cubic diamond (carbon), fluorine substitutional (F_C), in its lowest form at each charge
functional: r2SCAN
charge-state +1 relaxation volume, Fermi level pinned to the valence band edge: 6.4 Å³
relaxation volume in charge state +1 with the Fermi level at the conduction band minimum: 7.2 Å³
(dE_f/dε_∥)_min over orientations, (001) biaxial strain, tension positive, q = +1, E_F = E_VBM: -324 meV/%
(dE_f/dε_∥)_max over orientations, (001) biaxial strain, tension positive, q = +1, E_F = E_VBM: -313 meV/%
strain derivative of the defect formation energy for uniaxial stress along [110] (tensile strain positive), charge state +1, E_F at the VBM, minimum over defect orientations: -173 meV/%
maximum strain derivative of the defect formation energy over orientations, uniaxial tension along [110], charge state +1, Fermi level at the VBM: -147 meV/%

MnP-type nickel monosilicide, nickel-site antimony (Sb_Ni)
functional: r2SCAN
remark: not checked against measurements
defect relaxation volume: 18.0 Å³
dE_f/dε for biaxial strain in the (001) plane, tension positive: -309 meV/%
slope of defect formation energy vs. axial tensile strain, uniaxial stress in the [100] direction: -33 meV/%

α-aluminum oxide (R-3c), magnesium in an interstitial position (Mg_i), in the lowest form on its migration path
functional: PBEsol
remark: not checked against measurements
charge-state +2 relaxation volume, Fermi level pinned to the valence band edge: 11.4 Å³
relaxation volume in charge state +2 with the Fermi level at the conduction band minimum: 27.8 Å³

silicon, tungsten substitutional (W_Si), in its lowest form at each charge
functional: r2SCAN
V_rel (q = 0): 6.2 Å³
formation energy sensitivity to equibiaxial tensile strain in the (001) plane for the defect with charge 0, ∂E_form/∂ε: -47 meV/%
strain derivative of the defect formation energy under uniaxial tension along [110], charge state 0: -22 meV/%

HZO (Pc), zirconium-site yttrium (Y_Zr), an ordered alloy, in its lowest form at each charge
functional: HSE06
remark: not checked against measurements
charge-state -1 relaxation volume, Fermi level pinned to the valence band edge: 6.6 Å³
relaxation volume in charge state -1 with the Fermi level at the conduction band minimum: 4.8 Å³
formation energy shift per percent of tensile biaxial (001) strain, q = -1, at E_F = E_V: -111 meV/%
first derivative of the defect formation energy with respect to tensile strain, [100] uniaxial stress, q = -1, Fermi level pinned at the top of the valence band: -6 meV/%

aluminum nitride, aluminum-site lithium paired with aluminum-site boron (Li_Al–B_Al), in its lowest form at each charge
functional: r2SCAN
remark: not checked against measurements
charge-state -2 relaxation volume, Fermi level pinned to the valence band edge: -6.1 Å³
relaxation volume in charge state -2 with the Fermi level at the conduction band minimum: -19.6 Å³
formation energy shift per percent of tensile biaxial (001) strain, q = -2, at E_F = E_V: -125 meV/%
strain derivative of the defect formation energy for uniaxial stress along [100] (tensile strain positive), charge state -2, E_F at the VBM, minimum over defect orientations: -69 meV/%
maximum strain derivative of the defect formation energy over orientations, uniaxial tension along [100], charge state -2, Fermi level at the VBM: -26 meV/%

β-Ga2O3 (C2/m), Cr on Ga's site, in its lowest form at each charge
functional: HSE06
remark: not checked against measurements
charge-state +1 relaxation volume, Fermi level pinned to the valence band edge: -2.4 Å³
relaxation volume in charge state +1 with the Fermi level at the conduction band minimum: 5.0 Å³

hexagonal germania, lithium in an interstitial position (Li_i), in the lowest form on its migration path
functional: PBEsol
remark: not checked against measurements
charge-state +1 relaxation volume, Fermi level pinned to the valence band edge: 7.7 Å³
relaxation volume in charge state +1 with the Fermi level at the conduction band minimum: 12.7 Å³

nickel disilicide (Fm-3m), off-center Cl on the Si site
functional: r2SCAN
remark: the real crystal may never be dilute in its defects
defect relaxation volume (192-site supercell): 9.1 Å³
minimum interatomic distance between the defect atom and Ni: 2.32 Å
off-centre displacement of the Cl defect atom from its site: 0.68 Å
Bader net charge of the chlorine atom forming the defect: -0.61 e

zinc(II) oxide, zinc-site molybdenum (Mo_Zn), in its lowest form at each charge
functional: r2SCAN
remark: not checked against measurements
charge-state +2 relaxation volume, Fermi level pinned to the valence band edge: 12.1 Å³
relaxation volume in charge state +2 with the Fermi level at the conduction band minimum: 15.4 Å³
formation energy shift per percent of tensile biaxial (001) strain, q = +2, at E_F = E_V: -198 meV/%
first derivative of the defect formation energy with respect to tensile strain, [100] uniaxial stress, q = +2, Fermi level pinned at the top of the valence band: -52 meV/%

zircon-type hafnium orthosilicate, oxygen monovacancy paired with silicon-site boron (V_O–B_Si), in its lowest form at each charge
functional: DD-r2SCAN
remark: not checked against measurements
V_rel (q = 0): -5.0 Å³

4H-SiC (P63mc), B on C's site next to P on Si's site, in its lowest form at each charge
functional: DD-r2SCAN
remark: not checked against measurements
charge-state +1 relaxation volume, Fermi level pinned to the valence band edge: 2.3 Å³
relaxation volume in charge state +1 with the Fermi level at the conduction band minimum: 2.7 Å³
formation energy shift per percent of tensile biaxial (001) strain, q = +1, at E_F = E_V: -50 meV/%
strain derivative of the defect formation energy for uniaxial stress along [100] (tensile strain positive), charge state +1, E_F at the VBM, minimum over defect orientations: -48 meV/%
maximum strain derivative of the defect formation energy over orientations, uniaxial tension along [100], charge state +1, Fermi level at the VBM: 37 meV/%

hexagonal La2O3 (P-3m1), Fe on La's site, in its lowest form at each charge
functional: HSE06
remark: not checked against measurements
charge-state +2 relaxation volume, Fermi level pinned to the valence band edge: -0.8 Å³
relaxation volume in charge state +2 with the Fermi level at the conduction band minimum: 0.9 Å³

C-type yttria, oxygen monovacancy paired with oxygen-site carbon (V_O–C_O), in the lowest form on its migration path
functional: HSE06
remark: a rival form or path lies close; not checked against measurements
V_rel (q = 0): -0.7 Å³

MgO (Fm-3m), Pd on Mg's site, in its lowest form at each charge
functional: r2SCAN
remark: not checked against measurements
charge-state +1 relaxation volume, Fermi level pinned to the valence band edge: 4.0 Å³
relaxation volume in charge state +1 with the Fermi level at the conduction band minimum: 13.8 Å³

Pt (Fm-3m), In on Pt's site
functional: PBEsol
remark: this method missed its lab check
defect relaxation volume: 3.5 Å³
dE_f/dε for biaxial strain in the (111) plane, tension positive: -49 meV/%
slope of defect formation energy vs. axial tensile strain, uniaxial stress in the [100] direction: -11 meV/%

bixbyite In2O3 (Ia-3), interstitial F, in the lowest form on its migration path
functional: HSE06
remark: not checked against measurements
charge-state -1 relaxation volume, Fermi level pinned to the valence band edge: 6.8 Å³
relaxation volume in charge state -1 with the Fermi level at the conduction band minimum: 0.9 Å³

monoclinic hafnia, fluorine in an interstitial position paired with oxygen-site fluorine (F_i–F_O), in its lowest form at each charge
functional: r2SCAN
remark: not checked against measurements
charge-state -1 relaxation volume, Fermi level pinned to the valence band edge: 4.2 Å³
relaxation volume in charge state -1 with the Fermi level at the conduction band minimum: 3.4 Å³

gallium(III) nitride, nitrogen monovacancy paired with gallium-site germanium (V_N–Ge_Ga), in its lowest form at each charge
functional: r2SCAN
remark: not checked against measurements
V_rel (q = 0): -0.9 Å³
formation energy sensitivity to equibiaxial tensile strain in the (001) plane for the defect with charge 0, ∂E_form/∂ε: 237 meV/%
strain derivative of the defect formation energy under uniaxial tension along [100], charge state 0: 80 meV/%

BN (F-43m), N on B's site, in its lowest form at each charge
functional: HSE06
remark: not checked against measurements
charge-state +1 relaxation volume, Fermi level pinned to the valence band edge: 1.3 Å³
relaxation volume in charge state +1 with the Fermi level at the conduction band minimum: 1.9 Å³
formation energy shift per percent of tensile biaxial (001) strain, q = +1, at E_F = E_V: -52 meV/%
strain derivative of the defect formation energy for uniaxial stress along [110] (tensile strain positive), charge state +1, E_F at the VBM, minimum over defect orientations: -101 meV/%
maximum strain derivative of the defect formation energy over orientations, uniaxial tension along [110], charge state +1, Fermi level at the VBM: 48 meV/%

beta-silicon nitride, oxygen in an interstitial position paired with silicon-site aluminum (O_i–Al_Si), in its lowest form at each charge
functional: r2SCAN
remark: not checked against measurements
charge-state -1 relaxation volume, Fermi level pinned to the valence band edge: 6.7 Å³
relaxation volume in charge state -1 with the Fermi level at the conduction band minimum: 4.4 Å³
formation energy shift per percent of tensile biaxial (001) strain, q = -1, at E_F = E_V: -121 meV/%
strain derivative of the defect formation energy for uniaxial stress along [100] (tensile strain positive), charge state -1, E_F at the VBM, minimum over defect orientations: -86 meV/%
maximum strain derivative of the defect formation energy over orientations, uniaxial tension along [100], charge state -1, Fermi level at the VBM: -8 meV/%

iridium (Fm-3m), chlorine in an interstitial position (Cl_i), most stable site, Cl next to 4 Ir
functional: r2SCAN
remark: rough, from a coarse k-mesh
defect relaxation volume: 23.0 Å³

Ni2Si (Pnma), Cu on Ni's site, the 4c Ni site whose nearest neighbor is Si at 2.29 Å
functional: r2SCAN
defect relaxation volume (192-site supercell): 1.8 Å³
minimum interatomic distance between the defect atom and Si: 2.36 Å
Bader net charge of the copper atom forming the defect: -0.11 e

alpha-quartz silicon dioxide, oxygen monovacancy paired with an oxygen monovacancy (V_O–V_O), in its lowest form at each charge
functional: HSE06
remark: not checked against measurements
V_rel (q = 0): -27.8 Å³
formation energy sensitivity to equibiaxial tensile strain in the (001) plane for the defect with charge 0, ∂E_form/∂ε: 94 meV/%
rate of change of the formation energy with uniaxial-stress tensile strain along [100], q = 0, lowest value over orientations: 6 meV/%
highest slope of formation energy vs. tensile strain among defect orientations, uniaxial stress along [100], charge 0: 70 meV/%